Calculated properties

| Compound | Space group | System | Theory | Remark | Result |
|---|---|---|---|---|---|
| densified amorphous SiO2 | - | reaction Si-O + NH3 → Si-NH2 + H-O of one molecule with one Si-O bond, at one 1.65 Å bond picked for a low transition state, with the attacked Si bonded to 4 O, and the leaving O to 2 Si at an angle of 123° to the bond | PBE0-D3(BJ) on r²SCAN+rVV10 geometries | the glass is a bond-switching model | calculated gamma-point energy gap of the simulation cell before exposure to the molecule 8.34 eV; calculated band gap E<sub>g</sub> of the simulation cell (Γ point, pre-reactive complex) 7.58 eV; calculated transition-state band gap at Γ 7.11 eV; calculated cell bandgap at the Γ point after the reaction 7.54 eV |
| NbBr<sub>5</sub> on N(CH<sub>3</sub>)<sub>2</sub>-covered, Si-terminated NbSi<sub>2</sub>(10-12) (N(CH<sub>3</sub>)<sub>2</sub> coverage 3.3 nm⁻²) | - | slab area 1.53 × 10⁻¹⁴ cm² per cell | RPBE//rev-vdW-DF2 | the same calculation in rev-vdW-DF2 missed its lab check on clean surfaces; the layer rearranges into a higher form than its reference, and a lower one may exist; it may split as it lands; an adsorbed state may be short-lived; the search may have missed a lower arrangement of the layer | change in adsorption energy relative to the clean surface (positive = weaker binding) 2.22 eV |
| O-modified Ru(10-10) (1.1 O nm⁻² added to the bare surface) | - | recoil ejection of O from the surface, outermost O atom with 3 O-Ru bonds to the surface, 6.261 eV recoil along the outward surface normal, 0.92 nm² cell, 0 K, single trajectory | r²SCAN molecular dynamics | - | potential energy gained by the system at time 6.44 fs 1.43 eV; potential energy gained by the system at time 14.37 fs 3.45 eV; potential energy gained by the system at time 24.67 fs 4.47 eV; potential energy gained by the system at time 37.63 fs 5.06 eV; potential energy gained by the system at time 53.37 fs 5.38 eV |
| amorphous Ga-Zn oxide (Ga:Zn = 1:1) | - | O atom (bonded to 1 Ga and 2 Zn; 3.90 Å from the defect) at interstitial H (charge +1; as a hydroxyl; nearest metals Zn at 2.3 Å, Zn at 2.4 Å, Zn at 2.4 Å, Zn at 2.6 Å and Ga at 3.6 Å) | DFT-r2SCAN | such values missed their lab check; a learned potential made the glass | ¹⁷O quadrupole coupling C_Q (eQV_zz/h) 4.73 MHz; η (EFG) 0.65 |
| a free-standing (110) film of 6 cation layers cut from rutile (P42/mnm) TiO2 | - | 2×1 cell, bare, doped with 2 Sm for Ti and 1 O vacancy per 38 Å² cell, dopants in the outermost cation layer | r²SCAN+rVV10 | not checked against measurements; includes a lasting rearrangement of the host | mean Δ bond vector, doped vs undoped, in cation layer 1 from the dopant-side face 1.14 Å; mean Δ bond vector, doped vs undoped, in cation layer 2 from the dopant-side face 0.28 Å; mean Δ bond vector, doped vs undoped, in cation layer 3 from the dopant-side face 0.10 Å; mean Δ bond vector, doped vs undoped, in cation layer 4 from the dopant-side face 0.05 Å; mean Δ bond vector, doped vs undoped, in cation layer 5 from the dopant-side face 0.03 Å; mean Δ bond vector, doped vs undoped, in cation layer 6 from the dopant-side face 0.01 Å |
| hydroxylated α-Al2O3(1-102), with 4.1 terminal OH and 4.1 bridging OH per nm², after adsorbing 1.6 HCl per nm² | - | reaction HCl(g) → HCl(surface, split or whole), 1.22 nm² cell | RPBE//r²SCAN+rVV10 | not checked against measurements; the starting surface has a lower form | average reaction energy from zero to this coverage -1.43 eV; mean reaction energy between 0.8 nm⁻² and this coverage -1.44 eV |
| Si_2O≡Si• center near the interface in model 2 of HfO<sub>2</sub>/SiO<sub>2</sub> on Si(001) | - | 0.5 Å into the Si from interface 1, the upper (001) face of Si against SiO2, total charge 0, reaction: Si• + NH3 → Si-NH2 + H | r²SCAN + transition-state theory with a kT/h prefactor | one path at one site in one model; the bonds that change differ from those named; the released atom ends up bonded, not free; not checked against measurements | log10 of the backward rate constant in s⁻¹, including ZPE correction, at 125 °C -4.0; log10 of the backward rate constant in s⁻¹, including ZPE correction, at 400 °C 3.1 |
| GaAl3P4 | P-43m | Sr on Al's site, an ordered alloy | DFT-HSE06 | not checked against measurements | maximum stable charge state, q<sub>max</sub> 1 e; lowest stable charge state -1 e |
| amorphous In-Ga-Zn oxide (In:Ga:Zn = 1:3:6) | - | O atom (bonded to 2 Ga and 1 Zn; 3.06 Å from the defect) at interstitial H (charge -1; as H on metal; nearest metals Zn at 1.7 Å, Zn at 1.9 Å, Zn at 2.0 Å, Zn at 3.1 Å and Zn at 3.4 Å) | DFT-r2SCAN | such values missed their lab check; a learned potential made the glass; usually not the lowest form at this charge; includes a lasting rearrangement of the glass | ¹⁷O quadrupole coupling C_Q (eQV_zz/h) 4.68 MHz; η (EFG) 0.47 |
| ordered Hf<sub>0.5</sub>Zr<sub>0.5</sub>O<sub>2</sub> | Pc | Al<sub>Zr</sub>-H<sub>i</sub> complex, polar orthorhombic phase, Hf and Zr in alternate (001) planes, charge +1, spin 1/2, about C1 symmetry, nucleus: Hf with 7 O at 2.05 to 2.27 Å, 2.11 Å from the atom with the most spin | PBEsol on HSE06 geometries | a lower, rearranged state exists; the isotropic part lacks core polarization | isotropic component of the ¹⁷⁷Hf hyperfine tensor -10.8 MHz; ¹⁷⁷Hf dipolar HFC A<sub>dip</sub> (A∥ = A<sub>iso</sub> + 2A_dip) -0.16 MHz |
| amorphous oxide with a metal composition of In:Ga:Zn = 1:1:2 | - | Ga atom (bonded to 4 O; 3.47 Å from the defect) at an O vacancy holding two H (charge +2; as one H on metal and a hydroxyl; the missing O was bonded to 1 Ga and 2 Zn; nearest metals Ga at 1.9 Å, Zn at 2.0 Å, Zn at 2.5 Å, Ga at 3.3 Å and Zn at 3.4 Å) | HSE06 on r²SCAN geometries | such values missed their lab check; a learned potential made the glass | ⁷¹Ga quadrupole coupling constant (C_Q) -15.3 MHz |
| Ge dangling bond (backed by three O) with added Cl near the interface of nitrided GeO2 on Ge(001) | - | distance from interface 1 into the amorphous GeO<sub>2</sub>: 5.1 Å | DFT-r2SCAN | one site in one model; the defect moves or rebonds away from this site; the site was built around H, so may be tight; a lower structure may be missing; not checked against measurements | Cl binding energy with respect to the isolated atom, Fermi energy at the valence-band edge of Ge (positive if binding is favourable) 3.67 eV; Cl detachment energy to a free atom (electron chemical potential at Ge midgap, positive if bound) 3.80 eV |
| BN | F-43m | C on B's site next to C on B's site, charge +1, spin 1/2, about Cs symmetry, nucleus: B with 4 N at 1.55 to 1.57 Å, 2.35 Å from the atom with the most spin, mean of 2 alike | DFT-HSE06 | in a test radical the isotropic part was over 25% off the all-electron value | smallest-magnitude ¹¹B A-tensor principal component 16.7 MHz; intermediate-magnitude principal value of the ¹¹B hyperfine tensor 18.3 MHz; largest-magnitude principal value of A(¹¹B) 22.2 MHz; part of the ¹¹B hyperfine constant a<sub>iso</sub> due to core-electron spin polarization -0.80 MHz |
| HfSiO<sub>4</sub> | I4<sub>1</sub>/amd | Ni<sub>Si</sub> | DD-RSH-CAM | the carriers may be the host's own; a charge may not be stable; this method missed its lab check | maximum stable charge state, q<sub>max</sub> 2 e |
| amorphous In-Ga-Zn oxide (In:Ga:Zn = 2:1:2) | - | O atom (bonded to 1 In and 3 Zn; 3.65 Å from the defect) at interstitial H (charge +1; as a hydroxyl; nearest metals Zn at 2.5 Å, Ga at 2.5 Å, Zn at 2.5 Å, In at 2.7 Å and In at 2.7 Å) | DFT-r2SCAN | such values missed their lab check; a learned potential made the glass; includes a lasting rearrangement of the glass | ¹⁷O quadrupole coupling C_Q (eQV_zz/h) -2.00 MHz; η (EFG) 0.20 |
| amorphous gallium zinc oxide with an atomic Ga:Zn ratio of 2:1 | - | Ga atom (bonded to 3 O and 1 H; to 4 O without the defect; 1.73 Å from the defect) at an O vacancy holding one H (charge -1; as H on metal; the missing O was bonded to 2 Ga and 1 Zn; nearest metals Ga at 1.8 Å, Ga at 1.9 Å, Ga at 3.1 Å, Ga at 3.1 Å and Zn at 3.3 Å) | DFT-r2SCAN | such values missed their lab check; a learned potential made the glass; metals trap two of the electrons | ⁷¹Ga quadrupole coupling constant (C_Q) -23.1 MHz; η (EFG) 0.84 |
| diamond cubic Si | - | S<sub>Si</sub>-N<sub>i</sub> complex, charge 0, spin 1/2, about Cs symmetry, nucleus: S with 3 Si at 2.30 to 2.34 Å, part of the defect, 2.34 Å from the atom with the most spin | DFT-HSE06 | the cell is far too small for this state; the isotropic part lacks core polarization | A<sub>iso</sub>(³³S) 152 MHz; uniaxial hyperfine constant (A∥ − a)/2 of sulfur-33 2.92 MHz |
| Si–Si bond scission by OH⁻ in water for the silicon model cluster SiH<sub>2</sub>(SiH<sub>3</sub>)–SiH<sub>3</sub> | - | 4 additional explicit H₂O, etchant at 1 mol L⁻¹, associative reaction path | ωB97M-V/SMD//B3LYP-D4 | this method missed its lab check | electronic energy of the reactant complex relative to the isolated reactants -22.6 kJ mol⁻¹; electronic energy of the first transition state (Si-O bond formation) relative to the separated reactants -17.8 kJ mol⁻¹; electronic energy of formation of the first intermediate (adduct) from the isolated reactants -25.2 kJ mol⁻¹; electronic energy of transition state 2, where the silicon–silicon bond breaks, relative to infinitely separated reactants -13.7 kJ mol⁻¹; relative electronic energy of the second intermediate (bond cleaved, new group at the center, separated reactants set to zero) -26.5 kJ mol⁻¹; electronic energy of the third transition state (hydrogen transfer) with respect to the separated reactants -12.5 kJ mol⁻¹ |
| OH-terminated anatase TiO<sub>2</sub>(001) (4.7 terminal OH nm⁻²) | - | N atom (in C11H24N3Zr; bonded to 2 C and Zr; N-C 1.44 to 1.45 Å, N-Zr 2.11 Å) of reacted ZrCp(NMe2)3 (turned into C11H24N3Zr (with H from the slab, on O)), surface concentration Γ = 0.78 nm⁻² | HSE06 ΔSCF on r²SCAN+rVV10 geometries | its lab check passed, but had no case like this; the real surface's full reconstruction is left out; other products may be lower | binding energy E<sub>b</sub> of the nitrogen 1s level with respect to the vacuum level of the surface without adsorbates (calibrated to one measured line) 402.47 eV |
| amorphous indium gallium oxide with an atomic In:Ga ratio of 1:2 | - | O atom (bonded to 4 In; 3.70 Å from the defect) at an O vacancy (charge 0; the missing O was bonded to 2 In and 1 Ga; nearest metals Ga at 1.5 Å, In at 1.8 Å, In at 2.3 Å, Ga at 3.4 Å and Ga at 3.4 Å) | LAK on r²SCAN geometries | such values missed their lab check; a learned potential made the glass | ¹⁷O quadrupole coupling C_Q (eQV_zz/h) 4.27 MHz |
| decomposition Al(CH<sub>3</sub>)I* → AlI* + CH<sub>3</sub>* on θ-CuAl<sub>2</sub>(101) with Al/Cu termination | - | - | rev-vdW-DF2 | this method puts whole depositions too far uphill | reaction energy at infinite separation of the adsorbed species 0.15 eV |
| As vacancy near the interface of Al<sub>2</sub>O<sub>3</sub> on cation-terminated In<sub>0.5</sub>Ga<sub>0.5</sub>As(001) | - | 7.9 Å into In<sub>0.5</sub>Ga<sub>0.5</sub>As from interface 1 (cation-terminated top (001) face of In<sub>0.5</sub>Ga<sub>0.5</sub>As, in contact with Al<sub>2</sub>O<sub>3</sub>) | DFT-r2SCAN | one site in one model; shallow levels aren't counted | q (E<sub>VBM</sub> ≤ E<sub>F</sub> ≤ E<sub>CBM</sub>, In<sub>0.5</sub>Ga<sub>0.5</sub>As) 1 e |
| baddeleyite-type HfO<sub>2</sub> | - | Ba<sub>Hf</sub>-F<sub>O</sub> complex, charge -1, on the O site with 3 Hf at 2.04 to 2.14 Å, atom: Hf with 6 O at 2.04 to 2.21 Å and 1 F at 2.05 Å, 2.1 Å from the defect | HSE06 ΔSCF on r²SCAN geometries | such values missed their lab check, which had only other elements; the frozen core may make Hf's shifts 10 to 20% too large | Hf 4f XPS chemical shift relative to the defect-free host 0.14 eV |
| rutile GeO<sub>2</sub> | P4<sub>2</sub>/mnm | Ga<sub>Ge</sub>, charge 0, spin 1/2, about Cs symmetry, nucleus: O with 2 Ge at 1.84 to 1.86 Å and 1 Ga at 1.95 Å, 2.75 Å from the atom with the most spin, mean of 2 alike | DD-PBE0 on HSE06 geometries | - | ¹⁷O Fermi contact term -2.74 MHz; anisotropic ¹⁷O hyperfine coupling constant b (A∥ = a + 2b) -3.99 MHz; ¹⁷O NQCC 7.26 MHz; integrated spin magnetization in the atom's Voronoi volume 0.020 electrons |
| beta-Ga2O3 | C2/m | N on O's site next to a vacancy of Ga, on the Ga site with 4 O neighbours at a mean 1.84 Å and the O site with 3 Ga neighbours at a mean 1.87 Å, net spin 1 μB at charge +1 and 2 μB at charge 0, in a metastable form at charge +1 | DFT-HSE06 | it has rearranged away from the named sites; the same atoms are lower as another defect; one charge is never the lowest (negative U); one vibration describes it poorly; the host also self-traps holes; such barriers missed their lab check, and real ones can be far lower | classical h⁺ capture barrier (CCD curve crossing, q<sub>initial</sub> = 0) 0.16 eV |
| Ti | P6<sub>3</sub>/mmc | Rh<sub>Ti</sub> | optB86b-vdW on r²SCAN geometries | not checked against measurements | solution energy of Rh relative to bulk Rh -0.93 eV |
| CdI2-type HfS<sub>2</sub> | - | Sr<sub>Hf</sub> | r²SCAN+rVV10 with HSE06 band edges | a further charge may be stable | lowest stable charge state -2 e |
| MoO<sub>2</sub>I<sub>2</sub>* → MoOI<sub>2</sub>* + O* on Mo(110) precovered with 3.6 C<sub>2</sub>H<sub>5</sub>/nm² | - | slab area 1.12 × 10⁻¹⁴ cm² per cell | harmonic transition-state theory on RPBE//rev-vdW-DF2 | the layer rearranges into a higher form than its reference, and a lower one may exist; may be too fast, as any rise to the separated fragments isn't counted | log10 k<sub>fwd</sub> (s⁻¹) at 200 °C 6.5; log10 k<sub>fwd</sub> (s⁻¹) at 300 °C 7.6; log10 k<sub>fwd</sub> (s⁻¹) at 400 °C 8.3; log10 of the unblocked reaction probability per gas-surface encounter at 300 °C (no blocking by the layer) 0.0 |
| an O vacancy near the interface of Al2O3 on Si(001) | - | 0.5 Å into the amorphous Al2O3 from interface 2, the lower (001) face of Si against Al2O3, total charge +1, reaction: H in the O vacancy → the vacancy + H on a nearby anion | HISS | one path at one site in one model; the products have a lower arrangement; not checked against measurements | energy of the transition state relative to the final state 1.88 eV; energy of reaction (final minus initial state) -0.17 eV |
| •Al≡N3 dangling bond with an added Cl, near the interface of Si<sub>3</sub>N<sub>4</sub> on polar-face Al<sub>0.25</sub>Ga<sub>0.75</sub>N | - | site in Al<sub>0.25</sub>Ga<sub>0.75</sub>N, distance to interface 1 = 0.7 Å, Al<sub>0.25</sub>Ga<sub>0.75</sub>N(0001) metal face next to Si<sub>3</sub>N<sub>4</sub> | DFT-HSE06 | one site in one model | total spin magnetic moment (q = 0) 0.00 μB; distance from the Cl atom to its nearest bonded neighbor, Al, in the 0 charge state 2.128 Å; IAO partial charge on Cl (charge state 0) -0.25 e |
| diffusion of the O interstitial or interstitialcy along the Σ17 (410)[001] symmetric tilt grain boundary in rock-salt TiN | - | - | DFT-r2SCAN | not checked against measurements | defect segregation energy with respect to bulk TiN (negative = bound) -6.03 eV |
| amorphous indium zinc oxide with an atomic In:Zn ratio of 5:1 | - | In atom (bonded to 5 O; 2.61 Å from the defect) at interstitial H (charge +1; as a hydroxyl; nearest metals In at 2.6 Å, In at 2.6 Å, In at 2.6 Å, In at 2.8 Å and In at 3.4 Å) | HSE06 on r²SCAN geometries | such values missed their lab check, which had only other elements; a learned potential made the glass | ¹¹⁵In quadrupolar coupling constant C_Q 180 MHz |